Relaxed structures from a DFT study of the aqueous equilibrium [MoO3(C3H2O4)(H2O)]²⁻ + C3H4O4 ⇌ [MoO2(C3H2O4)(C3H3O4)(OH)]²⁻ + H2O; ligand, in any protonation state: malonate

They can include metastable forms and fragments. Learned potentials proposed many of the starting structures.

A dissolved species (6 C, 6 H, 1 Mo and 11 O atoms, charge -2, singlet), relaxed in B3LYP-D4 in a continuum of water:
24
pbc="F F F"
Mo -1.572 1.784 0.564
O -0.527 -2.009 -1.556
C 0.045 -2.889 -0.753
O 0.356 -3.999 -1.159
C 0.338 -2.458 0.674
C -0.379 -1.232 1.224
O -0.867 -0.415 0.364
O -0.429 -1.059 2.456
H 0.191 -3.316 1.343
H 1.418 -2.223 0.707
O -0.857 1.744 -1.36
C 0.275 1.536 -1.966
O 0.384 1.699 -3.184
C 1.455 1.048 -1.152
C 1.622 1.645 0.237
O 0.562 1.938 0.902
O 2.764 1.807 0.692
H 2.377 1.181 -1.728
H 1.31 -0.037 -1.009
O -1.798 3.473 0.683
O -1.612 1.336 2.405
O -3.085 1.193 0.004
H -0.746 -1.189 -1.004
H -1.224 0.44 2.615

A dissolved species (6 C, 4 H, 1 Mo and 10 O atoms, charge -2, singlet), relaxed in B3LYP-D4 in a continuum of water:
21
pbc="F F F"
Mo 0.567 -1.541 -0.716
O 1.764 -1.442 0.89
C 2.238 -0.501 1.671
O 3.147 -0.741 2.46
C 1.594 0.867 1.6
C 1.354 1.418 0.199
O 1.031 0.58 -0.721
O 1.452 2.636 0
H 0.598 0.772 2.068
H 2.18 1.58 2.19
O -0.848 -1.037 -2.044
C -1.935 -0.303 -2.05
O -2.725 -0.363 -2.987
C -2.154 0.649 -0.893
C -1.907 0.079 0.499
O -0.959 -0.779 0.629
O -2.6 0.47 1.448
H -3.162 1.073 -0.953
H -1.429 1.472 -1.021
O 1.744 -1.765 -1.934
O 0.052 -3.124 -0.335

A dissolved species (6 C, 6 H, 1 Mo and 11 O atoms, charge -2, singlet), relaxed in B3LYP-D4 in a continuum of water:
24
pbc="F F F"
Mo 1.576 -1.868 -0.735
O -4.131 1.292 1.781
C -3.465 0.682 0.957
O -3.995 0.284 -0.186
C -1.998 0.372 1.198
C -1.277 -0.528 0.206
O -0.106 -0.878 0.513
O -1.859 -0.863 -0.868
H -1.891 -0.042 2.211
H -1.461 1.336 1.215
O 1.376 0.079 -1.671
C 1.453 1.297 -1.268
O 1.221 2.265 -2.008
C 1.817 1.547 0.189
C 2.802 0.576 0.807
O 2.668 -0.691 0.544
O 3.686 0.98 1.567
H 2.182 2.572 0.313
H 0.88 1.45 0.764
O 2.872 -2.324 -1.75
O 0.135 -2.325 -1.885
O 1.515 -3.107 0.453
H -3.278 -0.226 -0.694
H -0.723 -1.88 -1.653

A dissolved species (6 C, 4 H, 1 Mo and 10 O atoms, charge -2, singlet), relaxed in B3LYP-D4 in a continuum of water:
21
pbc="F F F"
Mo -0.709 -0.141 -1.304
O -0.275 -1.728 0.091
C 0.808 -2.241 0.56
O 0.818 -3.104 1.447
C 2.131 -1.73 0.001
C 2.139 -1.348 -1.463
O 1.135 -0.636 -1.916
O 3.072 -1.655 -2.199
H 2.926 -2.459 0.194
H 2.368 -0.811 0.566
O -3.506 1.097 1.531
C -2.49 1.151 0.846
O -2.244 0.231 -0.059
C -1.498 2.285 0.983
C -0.037 1.852 1.085
O 0.347 0.909 0.304
O 0.717 2.429 1.882
H -1.772 2.916 1.835
H -1.576 2.888 0.06
O -0.72 1.316 -2.193
O -1.635 -1.22 -2.249

A dissolved species (6 C, 4 H, 1 Mo and 10 O atoms, charge -2, singlet), relaxed in B3LYP-D4 in a continuum of water:
21
pbc="F F F"
Mo -0.631 0.904 0.266
O -1.333 0.489 -1.57
C -0.817 0.498 -2.778
O -1.475 0.123 -3.743
C 0.595 1.021 -2.933
C 1.61 0.457 -1.942
O 1.23 0.337 -0.72
O 2.749 0.166 -2.332
H 0.552 2.108 -2.742
H 0.937 0.864 -3.961
O -0.578 -1.27 0.446
C -0.518 -2.03 1.481
O -0.601 -3.265 1.425
C -0.367 -1.345 2.837
C 0.599 -0.181 2.868
O 0.487 0.727 1.926
O 1.44 -0.065 3.753
H -1.364 -0.936 3.085
H -0.093 -2.075 3.606
O -0.239 2.551 0.054
O -2.184 0.92 0.972

A dissolved species (6 C, 6 H, 1 Mo and 11 O atoms, charge -2, singlet), relaxed in B3LYP-D4 in a continuum of water:
24
pbc="F F F"
Mo 1.166 0.221 1.004
O 2.147 -0.515 -0.783
C 2.163 -1.68 -1.333
O 2.827 -1.933 -2.348
C 1.352 -2.785 -0.667
C -0.029 -2.382 -0.189
O -0.139 -1.261 0.464
O -1.006 -3.106 -0.386
H 1.277 -3.653 -1.33
H 1.919 -3.084 0.233
O 0.066 1.22 -0.687
C -1.122 1.462 -1.087
O -1.383 1.99 -2.183
C -2.3 1.111 -0.156
C -2.703 2.323 0.662
O -3.676 3.011 0.394
O -1.936 2.642 1.696
H -3.158 0.817 -0.769
H -2.014 0.291 0.513
O 2.073 -0.826 1.996
O 0.062 0.986 2.09
O 2.385 1.67 0.755
H -1.178 2.001 1.839
H 3.207 1.481 0.272

A dissolved species (6 C, 8 H, 1 Mo and 12 O atoms, charge -2, singlet), relaxed in B3LYP-D4 in a continuum of water:
27
pbc="F F F"
Mo 0.558 -0.729 1.605
O -0.926 -1.404 0.066
C -0.97 -1.602 -1.18
O 0.02 -1.503 -1.959
C -2.334 -1.966 -1.747
C -2.424 -2.387 -3.204
O -1.335 -2.275 -3.944
O -3.47 -2.801 -3.682
H -2.784 -2.758 -1.13
H -2.99 -1.087 -1.623
O 2.033 4.592 1.92
C 1.75 3.403 1.988
O 2.695 2.509 2.219
C 0.334 2.891 1.795
C 0.169 2.268 0.397
O 0.254 0.995 0.274
O -0.027 3.028 -0.565
H -0.347 3.746 1.875
H 0.101 2.153 2.571
O 0.845 -2.411 1.921
O 1.945 0.077 2.33
O -0.772 -0.299 2.623
O 1.987 -1.017 -0.275
H -0.589 -1.94 -3.345
H 2.357 1.544 2.27
H 1.386 -1.217 -1.043
H 2.533 -1.81 -0.159

A dissolved species (6 C, 6 H, 1 Mo and 11 O atoms, charge -2, singlet), relaxed in B3LYP-D4 in a continuum of water:
24
pbc="F F F"
Mo -0.736 1.262 -0.35
O -0.342 0.542 -2.337
C -0.449 -0.583 -2.956
O -0.25 -0.689 -4.175
C -0.8 -1.818 -2.141
C -1.908 -1.636 -1.114
O -1.879 -0.577 -0.381
O -2.778 -2.511 -0.988
H 0.109 -2.086 -1.574
H -1.044 -2.649 -2.811
O 0.31 0.447 3.424
C 1.613 0.347 3.197
O 2.349 -0.091 4.067
C 2.123 0.778 1.832
C 1.817 -0.295 0.775
O 0.811 -0.129 -0.013
O 2.541 -1.294 0.716
H 3.211 0.887 1.901
H 1.669 1.738 1.556
O -1.028 1.346 1.352
O 0.343 2.545 -0.655
O -2.322 2.062 -1.06
H -0.206 0.821 2.65
H -3.155 1.582 -0.919

A dissolved species with 12 outer waters (6 C, 28 H, 1 Mo and 22 O atoms, charge -2, singlet), relaxed in B3LYP-D4 in a continuum of water:
57
pbc="F F F"
Mo 0.753 -1.049 -0.273
O 1.414 -0.803 1.603
C 1.525 0.168 2.461
O 2.118 -0.014 3.529
C 0.878 1.495 2.148
C 1.033 1.996 0.72
O 1.008 1.127 -0.226
O 1.151 3.215 0.525
H -0.205 1.355 2.312
H 1.23 2.254 2.853
O -0.277 -0.678 -1.94
C -1.359 -0.032 -2.283
O -1.826 -0.153 -3.415
C -1.995 0.896 -1.274
C -2.111 0.356 0.142
O -1.173 -0.392 0.583
O -3.101 0.679 0.827
H -2.975 1.218 -1.64
H -1.345 1.787 -1.213
O 2.251 -1.182 -1.069
O 0.272 -2.658 0.002
O 1.159 2.006 -2.881
H 1.432 2.935 -2.715
H 1.066 1.647 -1.972
O 2.7 -2.695 4.003
H 2.551 -1.732 3.857
H 2.958 -2.769 4.934
O -5.111 2.36 -0.057
H -4.388 1.762 0.245
H -5.628 2.541 0.742
O -1.285 -1.274 3.245
H -1.194 -0.975 2.315
H -2.22 -1.061 3.452
O 0.076 -3.67 3.58
H 0.994 -3.357 3.735
H -0.447 -2.845 3.466
O -0.626 -2.231 -4.74
H -1.007 -2.329 -5.626
H -1.067 -1.441 -4.34
O -1.003 -4.223 -2.833
H -0.891 -3.559 -3.552
H -1.352 -5.008 -3.28
O 1.771 4.508 -1.818
H 1.57 4.05 -0.964
H 2.717 4.716 -1.773
O -3.936 -0.352 3.243
H -3.64 0.047 2.39
H -4.094 0.403 3.83
O 3.034 0.458 -4.09
H 3.223 0.87 -4.945
H 2.36 1.049 -3.663
O 2.56 2.006 5.408
H 2.262 2.832 4.999
H 2.383 1.321 4.726
O 2.171 -2.18 -4.427
H 2.436 -1.24 -4.309
H 1.199 -2.157 -4.553

A dissolved species with 12 outer waters (6 C, 28 H, 1 Mo and 22 O atoms, charge -2, singlet), relaxed in B3LYP-D4 in a continuum of water:
57
pbc="F F F"
Mo 0.302 -0.81 -0.6
O 1.877 -0.595 0.604
C 2.43 0.363 1.305
O 3.471 0.159 1.927
C 1.74 1.708 1.37
C 1.104 2.196 0.08
O 0.53 1.333 -0.669
O 1.136 3.407 -0.203
H 0.918 1.596 2.1
H 2.437 2.455 1.762
O -1.466 -0.422 -1.428
C -2.543 0.259 -1.127
O -3.503 0.265 -1.895
C -2.555 1.08 0.141
C -1.819 0.519 1.345
O -0.803 -0.235 1.14
O -2.199 0.824 2.487
H -3.59 1.323 0.409
H -2.053 2.032 -0.111
O 1.095 -0.87 -2.123
O 0.071 -2.456 -0.187
O 0.043 3.641 -2.71
H 0.459 4.391 -3.161
H 0.453 3.609 -1.808
O -3.658 2.825 -4.933
H -3.253 3.272 -5.692
H -3.195 1.949 -4.873
O 4.019 -2.53 2.523
H 3.884 -1.591 2.267
H 3.234 -2.995 2.145
O -2.751 3.888 -2.489
H -3.079 3.544 -3.35
H -1.774 3.813 -2.553
O -1.657 -3.285 2.108
H -1.014 -3.156 2.829
H -1.169 -2.996 1.315
O 1.671 -3.781 1.8
H 1.221 -3.435 1.008
H 1.181 -3.365 2.545
O -2.413 0.429 -4.541
H -1.478 0.675 -4.334
H -2.812 0.226 -3.671
O 3.018 -2.769 5.074
H 3.465 -2.633 4.199
H 3.254 -1.99 5.601
O 0.437 -2.623 4.044
H 0.196 -1.666 4.088
H 1.305 -2.684 4.509
O 0.192 1.172 -4.014
H 0.176 2.03 -3.53
H 0.569 0.531 -3.383
O -0.244 0.044 4.271
H -0.976 0.315 3.663
H -0.576 0.223 5.163
O 1.52 -3.422 -3.298
H 1.383 -2.528 -2.924
H 1.792 -3.259 -4.213

A dissolved species with 12 outer waters (6 C, 30 H, 1 Mo and 23 O atoms, charge -2, singlet), relaxed in B3LYP-D4 in a continuum of water:
60
pbc="F F F"
Mo -0.287 -1.338 -0.423
O -4.691 2.822 3.017
C -4.348 2.034 2.142
O -5.213 1.605 1.248
C -2.919 1.532 2.051
C -2.586 0.501 0.985
O -1.412 0.041 1.002
O -3.468 0.162 0.144
H -2.631 1.135 3.037
H -2.269 2.408 1.888
O -0.126 0.58 -1.4
C 0.394 1.711 -1.126
O 0.37 2.664 -1.932
C 1.033 1.897 0.236
C 1.791 0.702 0.773
O 1.264 -0.48 0.651
O 2.87 0.873 1.349
H 1.685 2.776 0.237
H 0.204 2.084 0.942
O 0.711 -2.072 -1.598
O -1.947 -1.417 -1.345
O -0.483 -2.543 0.785
H -4.724 0.964 0.628
H -2.679 -0.909 -0.896
O 1.74 0.1 -5.089
H 1.226 -0.742 -5.203
H 2.289 0.187 -5.882
O 2.577 -4.803 2.324
H 2.379 -5.301 3.132
H 2.342 -3.865 2.54
O 4.09 -0.623 3.311
H 3.707 -0.061 2.596
H 4.064 -0.068 4.105
O 0.147 -2.103 -5.122
H -0.137 -2.416 -5.994
H -0.646 -1.638 -4.741
O 2.896 -0.302 -2.564
H 2.219 -0.884 -2.176
H 2.555 -0.124 -3.467
O -0.447 1.723 -4.436
H 0.363 1.252 -4.733
H -0.202 2.094 -3.557
O 1.893 -2.202 2.836
H 1.669 -1.729 2.008
H 2.691 -1.719 3.16
O 0.602 -5.152 0.372
H 0.169 -4.28 0.452
H 1.316 -5.109 1.048
O 1.581 5.094 -1.46
H 1.158 4.212 -1.59
H 2.018 5.025 -0.598
O -0.37 -1.407 4.253
H -0.246 -1.665 5.178
H 0.451 -1.711 3.799
O -2.766 3.812 4.798
H -3.454 3.471 4.184
H -3.222 4.479 5.331
O -1.871 -0.646 -4.035
H -1.892 -0.87 -3.078
H -1.426 0.233 -4.094

A dissolved species with 12 outer waters (6 C, 30 H, 1 Mo and 23 O atoms, charge -2, singlet), relaxed in B3LYP-D4 in a continuum of water:
60
pbc="F F F"
Mo 0.077 -1.327 -0.157
O -5.229 2.48 2.088
C -4.686 1.439 1.752
O -5.398 0.398 1.356
C -3.177 1.277 1.807
C -2.561 0.089 1.087
O -1.317 0.141 0.884
O -3.296 -0.883 0.749
H -2.907 1.18 2.874
H -2.706 2.207 1.46
O -0.194 0.197 -1.632
C 0.078 1.444 -1.746
O -0.181 2.09 -2.776
C 0.694 2.165 -0.561
C 1.63 1.365 0.312
O 1.394 0.118 0.522
O 2.599 1.926 0.854
H 1.188 3.084 -0.895
H -0.15 2.462 0.088
O 1.206 -2.127 -1.173
O -1.521 -2.065 -0.803
O 0.239 -2.1 1.378
H -4.753 -0.327 1.067
H -2.333 -1.785 -0.29
O 3.547 0.448 2.974
H 3.805 1.081 3.661
H 3.259 1.002 2.207
O -3.865 1.498 -1.623
H -4.632 2.042 -1.851
H -3.403 1.34 -2.483
O 1.757 -0.101 -4.814
H 2.288 -0.044 -3.982
H 2.402 -0.293 -5.511
O 2.449 -3.406 4.58
H 2.088 -2.514 4.35
H 3.386 -3.254 4.773
O 0.377 -2.344 -3.961
H 0.634 -2.343 -3.019
H 0.854 -1.566 -4.336
O -2.269 -1.715 -4.172
H -2.532 -2.011 -5.056
H -1.311 -1.964 -4.094
O -0.671 0.668 4.521
H -0.542 0.82 5.468
H 0.07 0.071 4.262
O 1.356 -1.034 3.706
H 2.131 -0.484 3.428
H 0.973 -1.383 2.873
O 3.009 -0.11 -2.366
H 3.925 -0.428 -2.369
H 2.5 -0.815 -1.924
O 3.35 4.54 0.314
H 4.121 4.688 0.881
H 3.073 3.615 0.507
O -2.467 1.042 -3.955
H -2.374 0.064 -4.042
H -1.592 1.358 -3.632
O 1.998 -4.287 1.926
H 2.213 -4.061 2.857
H 1.399 -3.565 1.651
